Simulation summary

tantalum disilicide (TaSi<sub>2</sub>) (space group P6<sub>2</sub>22), Ni diffusion via vacancies, substituting for Ta, as a complex with a vacant Ta site / DFT-r2SCAN (remark: this method missed its lab check; an upper bound) / activation energy of diffusion at a fixed vacancy concentration: 5.13 eV
Si0.5Ge0.5(100)-(2×1), with one H on each dimer atom, C atom (in C2H2F3O2; bonded to H, 2 O and C) of reacted CF3COOH (turned into C2H2F3O2 (with H from the slab, on Si)), coverage 0.82 per nm² / r2SCAN ΔSCF on r2SCAN+rVV10 geometries (remark: not checked against measurements; one random arrangement of the alloy; other products may be lower) / core-level C 1s binding-energy shift (relative to C bonded to 2 O and C in gaseous CF3COOH): -3.18 eV / initial-state part of the C 1s shift (relative to C bonded to 2 O and C in gaseous CF3COOH): -0.89 eV / final-state (screening) part of the C 1s shift (relative to C bonded to 2 O and C in gaseous CF3COOH): -2.29 eV
wurtzite CoO(0001) with 5.7 bridging OH per nm² (a model of cobalt's native oxide), reaction O-H* + Ru(tmm)(CO)3 → O-Ru(CO)3(tmm·H)* (Ru(tmm)(CO)3 = tricarbonyl(trimethylenemethane)ruthenium) at a full inhibitor layer of acetylacetone (enol) (bound by Hacac + OH* → C5H7O2* + H2O; 2.8 per nm²), 1.40 nm² cell, gas at 10 Pa / transition-state theory on r2SCAN+rVV10 (remark: not checked against measurements; from a constrained structure, not a true saddle; other bonds change too; with estimated vibrations) / Arrhenius activation energy of the reaction from the adsorbed state (250 °C): 2.31 eV / log10 of the prefactor of the reaction from the adsorbed state in s⁻¹ (250 °C): 12.9 / log10 of the rate constant of the reaction from the adsorbed state in s⁻¹ (250 °C): -9.4 / log10 of the reverse rate constant in s⁻¹ (250 °C): -5.5 / log10 of the reaction probability per collision (250 °C): -22.3
gas-phase formation of MoO(NH<sub>2</sub>NH)F<sub>3</sub> and HF from MoOF<sub>4</sub> and N<sub>2</sub>H<sub>4</sub> by protonolysis / CCSD(T)//ωB97X-D3(BJ) (remark: the same calculation in ωB97M-V missed its lab check on activation energies; its basis overbinds saddles with such heavy atoms, so the barrier is probably too low) / activation enthalpy at 298 K (from separated reactants, singlet path): -16.0 kJ/mol
amorphous Ga-Zn mixed oxide with a molar Ga-to-Zn ratio of 2:1, O atom (bonded to 3 Ga; 3.14 Å from the defect) at interstitial H (charge +1; as a hydroxyl; nearest metals Ga at 2.2 Å, Ga at 2.3 Å, Ga at 2.6 Å, Ga at 2.8 Å and Ga at 3.4 Å) / LAK on r2SCAN geometries (remark: such values missed their lab check; a learned potential made the glass) / quadrupole coupling C_Q of ¹⁷O: 3.87 MHz
HI adsorbed on Si-terminated PtSi(011) (axes b < a < c) / rev-vdW-DF2 (remark: some starts fell apart, so it may be short-lived) / I-H bond length within the adsorbate: 1.64 Å
the gas-phase reaction Si(NHEt)(OMe)3 → SiH(OMe)3 + HN=CHMe / PBE0-D3(BJ) / magnitude of the transition state's imaginary frequency: 544 cm-1 / C-H distance in the transition state (breaking bond): 1.926 Å / Si-N distance in the transition state (breaking bond): 1.900 Å / Si-H distance in the transition state (forming bond): 1.640 Å
aqueous Si-Ge scission with F⁻ as the etching species (Si(OH)<sub>3</sub>-GeH<sub>3</sub> cluster for SiGe), extra explicit waters: 3, etchant: 1 M, mechanism: associative / ωB97M-V/SMD//B3LYP-D4 (remark: this method missed its lab check) / Gibbs energy of the reactant complex relative to the separated reactants (25 °C): 14.9 kJ/mol / Gibbs energy of the first transition state relative to the separated reactants (Si-F forms, 25 °C): 33.0 kJ/mol / Gibbs energy of the first intermediate relative to the separated reactants (adduct, 25 °C): 25.9 kJ/mol / Gibbs energy of the second transition state relative to the separated reactants (Si-Ge breaks, 25 °C): 30.2 kJ/mol / Gibbs energy of the second intermediate relative to the separated reactants (with the bond broken and a new group on the center, 25 °C): -0.2 kJ/mol / Gibbs energy of the third transition state relative to the separated reactants (H transfer, 25 °C): 14.4 kJ/mol
isolated neutral H–I atom pair, classical trajectories on the repulsive branch of the lowest potential curve found, at the stated c.m. energy / scalar-relativistic LDA (remark: not checked against measurements) / momentum-transfer cross section (at 100 eV): 1.22 Å² / momentum-transfer cross section (at 300 eV): 0.567 Å² / momentum-transfer cross section (at 1000 eV): 0.210 Å² / momentum-transfer cross section (at 3000 eV): 0.0681 Å²
non-crystalline TiO<sub>2</sub> with 4.1 surface OH groups per square nanometer, pyridine adsorbed, simulation cell cross-section 1.46 nm² / ωB97M-V//r2SCAN+rVV10 (remark: not checked against measurements; one patch of a glass that a learned potential made) / molecular adsorption energy (negative if bound): -1.41 eV
α-cristobalite SiO2(101) with 2.4 OSiMe3 and 2.4 OH per nm², recoil ejection of CH3 from the surface, CH<sub>3</sub> with 1 C-Si bond to the surface given a translational kick straight out along the normal, its C starting 1.00 Å under the highest atom, in a 1.63 nm² cell at 0 K / RPBE on r2SCAN geometries (remark: not checked against measurements) / frozen-atom removal energy (to take neutral CH3 far away with every atom frozen): 3.97 eV
Si–O bond cleavage in SiH(OSiH<sub>3</sub>)<sub>2</sub>–OSiH<sub>3</sub> (HSQ cluster model) by HF in aqueous solution, extra explicit waters: 3, etchant: 1 M, mechanism: associative / LC-ωPBE-D3(BJ)/SMD//B3LYP-D4 (remark: this method missed its lab check) / Gibbs energy barrier at 25 °C (largest rise from the reactants or any minimum reached first): 61.9 kJ/mol / log10 of the Eyring rate per bond in s⁻¹ (25 °C, 1 mol/L of etchant): 1.9
isolated neutral Se–Pd atom pair, pair energy minus the sum of the isolated-atom energies, lowest state found / scalar-relativistic r2SCAN (remark: not checked against measurements) / interaction energy (1.4 Å apart): 23.23 eV / interaction energy (1.5 Å apart): 13.05 eV / interaction energy (1.6 Å apart): 6.563 eV / interaction energy (1.8 Å apart): -0.109 eV / interaction energy (2 Å apart): -2.497 eV
breaking of a residual Si–Cl bond in SiO<sub>2</sub> (modeled as a Si(OSiH<sub>3</sub>)<sub>3</sub>-Cl cluster) by OH⁻ in water, direct reaction in 1 M etchant without forming an adduct, 3 extra explicit solvent waters / ωB97M-V/SMD//B3LYP-D4 (remark: this method missed its lab check) / gas-phase electronic part of the Gibbs energy barrier at 25 °C: -106.1 kJ/mol / continuum solvation part of the Gibbs energy barrier at 25 °C: 68.6 kJ/mol / zero-point part of the Gibbs energy barrier at 25 °C: 14.7 kJ/mol / thermal enthalpy part of the Gibbs energy barrier at 25 °C: -4.7 kJ/mol / entropic (-TΔS) part of the Gibbs energy barrier at 25 °C: 71.9 kJ/mol
zinc-blende silicon carbide, Y<sub>Si</sub>, q = -1, defect density 1×10²⁰ cm⁻³, without phonon-carrier scattering / HSE06 (partly with r2SCAN force constants) + T-matrix and Boltzmann transport (remark: the same calculation in r2SCAN missed its lab check on dopants that give free carriers; the defect's scattering is probably a little low; may not be converged in the phonon mesh; from a small supercell, whose images affect the defect strongly) / reduction of the lattice thermal conductivity at 300 K: 62 % / added thermal resistivity at 300 K: 3.1 m K/kW
RuO(OH)* fragmentation step giving RuO* + OH* on an Ru(10-11) slab / harmonic transition-state theory on rev-vdW-DF2 (remark: this method missed its lab check on barriers) / log10 of the forward rate constant in s⁻¹ (200 °C): 6.2 / log10 of the forward rate constant in s⁻¹ (300 °C): 7.4 / log10 of the forward rate constant in s⁻¹ (400 °C): 8.3 / log10 of the backward rate constant in s⁻¹ (300 °C, per site at unit coverages): 8.3